Relaxed structures from a DFT study of OH adsorbed on GaN(0001), with three F for every four top Ga atoms

They can include metastable forms and reference structures, such as a clean host or a free molecule. Learned potentials proposed many of the starting structures, and made any amorphous part.

A slab (F9Ga48H10N48O, net moment 1 μB), relaxed in r2SCAN+rVV10 with the first 57 atoms held:
116
Lattice="11.0056 0 0 -5.5028 9.5311 0 0 0 28" pbc="T T F"
H 1.827 0.012 5
H -0.903 1.589 5
H 1.827 3.165 5
H 7.33 3.189 5
H 4.599 4.766 5
H 7.33 6.342 5
H 1.827 6.366 5
H -0.903 7.943 5
H 1.827 9.519 5
N 7.339 0.003 6.02
N 4.586 1.589 5.953
N 10.085 1.589 6.02
N 1.836 3.18 6.02
N 7.339 3.174 6.02
N -0.917 4.766 5.953
N 4.582 4.766 6.02
N -3.667 6.357 6.02
N 1.836 6.351 6.02
N -0.921 7.943 6.02
N 4.586 7.943 5.953
N -3.667 9.528 6.02
Ga 3.708 0.068 6.603
Ga 0.917 1.589 6.64
Ga 6.341 1.589 6.603
Ga 3.708 3.109 6.603
Ga -1.795 3.245 6.603
Ga 0.839 4.766 6.603
Ga 6.42 4.766 6.64
Ga -1.795 6.286 6.603
Ga 3.708 6.422 6.603
Ga 0.917 7.943 6.64
Ga 6.341 7.943 6.603
Ga 3.708 9.463 6.603
N 3.668 0 8.559
N 9.171 0 8.559
N 0.917 1.589 8.559
N 6.42 1.589 8.559
N -1.834 3.177 8.559
N 3.668 3.177 8.559
N 0.917 4.766 8.559
N 6.42 4.766 8.559
N -1.834 6.354 8.559
N 3.668 6.354 8.559
N -4.586 7.943 8.559
N 0.917 7.943 8.559
Ga 1.834 0 9.197
Ga 7.337 0 9.197
Ga -0.917 1.589 9.197
Ga 4.586 1.589 9.197
Ga 1.834 3.177 9.197
Ga 7.337 3.177 9.197
Ga -0.917 4.766 9.197
Ga 4.586 4.766 9.197
Ga -3.668 6.354 9.197
Ga 1.834 6.354 9.197
Ga -0.917 7.943 9.197
Ga 4.586 7.943 9.197
N 4.585 1.589 11.103
N 1.807 3.141 11.121
N 7.318 3.197 11.125
N -0.923 4.772 11.094
N 1.849 6.342 11.139
N -0.882 7.942 11.107
N 7.345 0.009 11.151
N -0.915 1.584 11.163
N 4.583 4.774 11.151
N -3.673 6.361 11.152
N 4.582 7.946 11.208
N -3.666 9.524 11.163
Ga 3.646 3.161 11.737
Ga 0.899 4.744 11.745
Ga 6.402 1.608 11.774
Ga -1.845 3.204 11.753
Ga 6.416 4.776 11.825
Ga -1.809 6.365 11.755
Ga 0.939 7.935 11.798
Ga -1.799 9.522 11.764
Ga 9.162 0.017 11.867
Ga 0.912 1.566 11.862
Ga 3.661 6.342 11.862
Ga -4.574 7.943 11.862
N 3.596 3.129 13.624
N -1.882 3.273 13.64
N 0.86 4.697 13.629
N -1.751 6.39 13.64
N 6.364 1.651 13.688
N 0.999 7.914 13.717
N -1.702 9.509 13.653
N 6.402 4.799 13.789
N 9.14 0.054 13.878
N 0.903 1.528 13.853
N 3.648 6.306 13.875
N -4.542 7.937 13.861
Ga 7.221 0.076 14.374
Ga 4.542 1.628 14.433
Ga -0.992 1.765 14.428
Ga 1.811 3.188 14.408
Ga 7.339 3.18 14.416
Ga 4.541 4.614 14.377
Ga 1.731 6.224 14.39
Ga -3.511 6.328 14.381
Ga 4.585 7.95 14.438
Ga -3.456 9.514 14.437
Ga -0.923 4.794 14.475
Ga -0.837 7.925 14.487
F 2.955 1.357 15.682
F 8.139 1.983 15.709
F -0.263 3.174 15.688
F 5.216 3.262 15.674
F 2.49 4.447 15.708
F -2.7 5.077 15.694
O 0.096 6.293 15.659
F -2.479 8.043 15.682
F 0.311 9.459 15.716
F 4.573 7.941 16.213
H 0.128 6.234 16.623

A slab (F9Ga48H10N48O, net moment 1 μB), relaxed in r2SCAN+rVV10 with the first 57 atoms held:
116
Lattice="11.0056 0 0 -5.5028 9.5311 0 0 0 28" pbc="T T F"
H 1.827 0.012 5
H -0.903 1.589 5
H 1.827 3.165 5
H 7.33 3.189 5
H 4.599 4.766 5
H 7.33 6.342 5
H 1.827 6.366 5
H -0.903 7.943 5
H 1.827 9.519 5
N 7.339 0.003 6.02
N 4.586 1.589 5.953
N 10.085 1.589 6.02
N 1.836 3.18 6.02
N 7.339 3.174 6.02
N -0.917 4.766 5.953
N 4.582 4.766 6.02
N -3.667 6.357 6.02
N 1.836 6.351 6.02
N -0.921 7.943 6.02
N 4.586 7.943 5.953
N -3.667 9.528 6.02
Ga 3.708 0.068 6.603
Ga 0.917 1.589 6.64
Ga 6.341 1.589 6.603
Ga 3.708 3.109 6.603
Ga -1.795 3.245 6.603
Ga 0.839 4.766 6.603
Ga 6.42 4.766 6.64
Ga -1.795 6.286 6.603
Ga 3.708 6.422 6.603
Ga 0.917 7.943 6.64
Ga 6.341 7.943 6.603
Ga 3.708 9.463 6.603
N 3.668 0 8.559
N 9.171 0 8.559
N 0.917 1.589 8.559
N 6.42 1.589 8.559
N -1.834 3.177 8.559
N 3.668 3.177 8.559
N 0.917 4.766 8.559
N 6.42 4.766 8.559
N -1.834 6.354 8.559
N 3.668 6.354 8.559
N -4.586 7.943 8.559
N 0.917 7.943 8.559
Ga 1.834 0 9.197
Ga 7.337 0 9.197
Ga -0.917 1.589 9.197
Ga 4.586 1.589 9.197
Ga 1.834 3.177 9.197
Ga 7.337 3.177 9.197
Ga -0.917 4.766 9.197
Ga 4.586 4.766 9.197
Ga -3.668 6.354 9.197
Ga 1.834 6.354 9.197
Ga -0.917 7.943 9.197
Ga 4.586 7.943 9.197
N 4.611 1.594 11.126
N -0.937 4.758 11.141
N 4.589 4.765 11.101
N 1.817 6.328 11.108
N -3.687 6.391 11.12
N -0.906 7.944 11.093
N 1.829 0.004 11.163
N -0.91 1.59 11.206
N 1.838 3.161 11.151
N 7.346 3.179 11.151
N 4.576 7.944 11.164
N 1.843 9.527 11.151
Ga 6.417 4.792 11.743
Ga -1.845 6.38 11.745
Ga 6.432 1.587 11.82
Ga 3.694 3.182 11.774
Ga 0.899 4.751 11.793
Ga 3.644 6.329 11.763
Ga 0.914 7.915 11.761
Ga -1.805 9.528 11.755
Ga 0.937 1.587 11.873
Ga -1.841 3.19 11.862
Ga 6.403 7.957 11.857
Ga 3.663 9.52 11.862
N 6.413 4.852 13.628
N -1.867 6.439 13.629
N 0.907 7.854 13.644
N -1.724 9.523 13.641
N 3.753 3.195 13.686
N 0.855 4.711 13.716
N 3.587 6.253 13.652
N 6.462 1.587 13.783
N 6.376 7.986 13.848
N 0.981 1.589 13.884
N 9.142 3.22 13.876
N 3.644 9.497 13.86
Ga -0.91 1.587 14.441
Ga 4.593 1.588 14.419
Ga 1.962 3.243 14.374
Ga 7.23 3.293 14.378
Ga 4.641 4.787 14.434
Ga -0.976 4.925 14.389
Ga -3.648 6.372 14.409
Ga 4.47 7.771 14.435
Ga 1.736 9.411 14.383
Ga -3.476 9.508 14.429
Ga 1.786 6.298 14.485
Ga -0.888 7.931 14.476
F 3.157 1.495 15.709
F 5.721 3.372 15.672
F 2.542 4.536 15.714
F -2.901 5.152 15.708
O -0.108 6.303 15.66
F 5.205 6.297 15.682
F 2.702 7.656 15.682
F -2.628 8.175 15.689
F 0.25 9.343 15.695
F 10.084 1.594 16.216
H -0.182 6.305 16.623

A slab (F9Ga48H10N48O, net moment 1 μB), relaxed in r2SCAN+rVV10 with the first 57 atoms held:
116
Lattice="11.0056 0 0 -5.5028 9.5311 0 0 0 28" pbc="T T F"
H 1.827 0.012 5
H -0.903 1.589 5
H 1.827 3.165 5
H 7.33 3.189 5
H 4.599 4.766 5
H 7.33 6.342 5
H 1.827 6.366 5
H -0.903 7.943 5
H 1.827 9.519 5
N 7.339 0.003 6.02
N 4.586 1.589 5.953
N 10.085 1.589 6.02
N 1.836 3.18 6.02
N 7.339 3.174 6.02
N -0.917 4.766 5.953
N 4.582 4.766 6.02
N -3.667 6.357 6.02
N 1.836 6.351 6.02
N -0.921 7.943 6.02
N 4.586 7.943 5.953
N -3.667 9.528 6.02
Ga 3.708 0.068 6.603
Ga 0.917 1.589 6.64
Ga 6.341 1.589 6.603
Ga 3.708 3.109 6.603
Ga -1.795 3.245 6.603
Ga 0.839 4.766 6.603
Ga 6.42 4.766 6.64
Ga -1.795 6.286 6.603
Ga 3.708 6.422 6.603
Ga 0.917 7.943 6.64
Ga 6.341 7.943 6.603
Ga 3.708 9.463 6.603
N 3.668 0 8.559
N 9.171 0 8.559
N 0.917 1.589 8.559
N 6.42 1.589 8.559
N -1.834 3.177 8.559
N 3.668 3.177 8.559
N 0.917 4.766 8.559
N 6.42 4.766 8.559
N -1.834 6.354 8.559
N 3.668 6.354 8.559
N -4.586 7.943 8.559
N 0.917 7.943 8.559
Ga 1.834 0 9.197
Ga 7.337 0 9.197
Ga -0.917 1.589 9.197
Ga 4.586 1.589 9.197
Ga 1.834 3.177 9.197
Ga 7.337 3.177 9.197
Ga -0.917 4.766 9.197
Ga 4.586 4.766 9.197
Ga -3.668 6.354 9.197
Ga 1.834 6.354 9.197
Ga -0.917 7.943 9.197
Ga 4.586 7.943 9.197
N 7.352 0.011 11.14
N 4.58 1.582 11.094
N 1.815 3.156 11.125
N 7.31 3.213 11.12
N -0.918 4.765 11.102
N -0.882 7.942 11.108
N 10.086 1.58 11.152
N 4.588 4.771 11.163
N 1.843 6.345 11.151
N -3.667 6.361 11.163
N 4.582 7.94 11.208
N -3.673 9.524 11.152
Ga 6.402 1.611 11.745
Ga 9.149 3.193 11.738
Ga 0.912 1.577 11.827
Ga 3.658 3.151 11.753
Ga 0.899 4.746 11.774
Ga -1.799 6.363 11.764
Ga 0.938 7.951 11.799
Ga -1.809 9.521 11.755
Ga 9.163 0.012 11.862
Ga 6.415 4.787 11.862
Ga 3.66 6.337 11.867
Ga -4.573 7.942 11.862
N 6.363 1.659 13.63
N 3.621 3.082 13.639
N 9.099 3.228 13.625
N -1.75 9.498 13.64
N 0.862 4.703 13.686
N -1.706 6.376 13.653
N 0.997 7.97 13.719
N 0.898 1.554 13.792
N 9.149 0.049 13.876
N 6.404 4.825 13.851
N 3.639 6.3 13.878
N -4.541 7.946 13.86
Ga 1.994 0.024 14.382
Ga 7.232 0.132 14.391
Ga -0.964 1.743 14.378
Ga 1.837 3.174 14.418
Ga 7.314 3.167 14.407
Ga 4.512 4.591 14.428
Ga -0.96 4.729 14.437
Ga 1.72 6.278 14.375
Ga -3.46 6.368 14.434
Ga 4.586 7.938 14.438
Ga 4.582 1.561 14.477
Ga -0.839 7.959 14.487
O 5.603 0.067 15.661
F 2.806 1.285 15.691
F 7.999 1.913 15.708
F -0.284 3.099 15.672
F 5.237 3.182 15.689
F 2.633 4.374 15.708
F -2.554 5.001 15.683
F 0.304 6.419 15.713
F -2.474 7.854 15.682
F 4.581 7.941 16.213
H 5.637 0.127 16.624

A slab (F9Ga48H9N48), relaxed in r2SCAN+rVV10 with the first 57 atoms held:
114
Lattice="11.0056 0 0 -5.5028 9.5311 0 0 0 28" pbc="T T F"
H 1.827 0.012 5
H -0.903 1.589 5
H 1.827 3.165 5
H 7.33 3.189 5
H 4.599 4.766 5
H 7.33 6.342 5
H 1.827 6.366 5
H -0.903 7.943 5
H 1.827 9.519 5
N 7.339 0.003 6.02
N 4.586 1.589 5.953
N 10.085 1.589 6.02
N 1.836 3.18 6.02
N 7.339 3.174 6.02
N -0.917 4.766 5.953
N 4.582 4.766 6.02
N -3.667 6.357 6.02
N 1.836 6.351 6.02
N -0.921 7.943 6.02
N 4.586 7.943 5.953
N -3.667 9.528 6.02
Ga 3.708 0.068 6.603
Ga 0.917 1.589 6.64
Ga 6.341 1.589 6.603
Ga 3.708 3.109 6.603
Ga -1.795 3.245 6.603
Ga 0.839 4.766 6.603
Ga 6.42 4.766 6.64
Ga -1.795 6.286 6.603
Ga 3.708 6.422 6.603
Ga 0.917 7.943 6.64
Ga 6.341 7.943 6.603
Ga 3.708 9.463 6.603
N 3.668 0 8.559
N 9.171 0 8.559
N 0.917 1.589 8.559
N 6.42 1.589 8.559
N -1.834 3.177 8.559
N 3.668 3.177 8.559
N 0.917 4.766 8.559
N 6.42 4.766 8.559
N -1.834 6.354 8.559
N 3.668 6.354 8.559
N -4.586 7.943 8.559
N 0.917 7.943 8.559
Ga 1.834 0 9.197
Ga 7.337 0 9.197
Ga -0.917 1.589 9.197
Ga 4.586 1.589 9.197
Ga 1.834 3.177 9.197
Ga 7.337 3.177 9.197
Ga -0.917 4.766 9.197
Ga 4.586 4.766 9.197
Ga -3.668 6.354 9.197
Ga 1.834 6.354 9.197
Ga -0.917 7.943 9.197
Ga 4.586 7.943 9.197
N 4.568 1.61 11.111
N 10.06 1.566 11.121
N 1.816 3.173 11.14
N 7.326 3.206 11.11
N -0.896 4.756 11.121
N -3.66 6.366 11.141
N -0.879 7.958 11.12
N -3.672 9.51 11.12
N 7.335 0 11.156
N 4.592 4.76 11.174
N 1.838 6.354 11.194
N 4.586 7.938 11.196
Ga 3.678 0.011 11.728
Ga 0.892 1.561 11.723
Ga 6.403 1.618 11.731
Ga 9.158 3.175 11.727
Ga -1.798 6.362 11.716
Ga 3.641 3.167 11.806
Ga 0.914 4.752 11.837
Ga 6.443 4.785 11.813
Ga -4.572 7.939 11.837
Ga 3.679 6.338 11.859
Ga 0.928 7.956 11.855
Ga 3.652 9.529 11.851
N 3.689 0.035 13.63
N 0.834 1.484 13.615
N 6.356 1.701 13.617
N 9.132 3.178 13.629
N -1.702 6.375 13.61
N 3.574 3.147 13.769
N 0.894 4.712 13.833
N 6.494 4.832 13.777
N -4.525 7.936 13.833
N 9.125 0.009 13.853
N 3.702 6.298 13.86
N 0.934 7.987 13.856
Ga 1.912 0.046 14.315
Ga -0.958 1.659 14.339
Ga -0.995 4.723 14.312
Ga -0.958 8.013 14.336
Ga 7.228 0.189 14.425
Ga 4.585 1.582 14.39
Ga 1.708 3.004 14.381
Ga 7.346 3.173 14.387
Ga 4.651 4.649 14.354
Ga 1.828 6.334 14.436
Ga -3.453 6.378 14.383
Ga 4.607 7.939 14.435
F 2.461 1.413 15.644
F -2.446 4.936 15.645
F 5.481 0.358 15.664
F 7.959 1.789 15.664
F -0.075 2.779 15.667
F -2.37 7.808 15.665
F 5.287 3.531 15.752
F 1.677 6.251 16.195
F 4.756 8.03 16.194
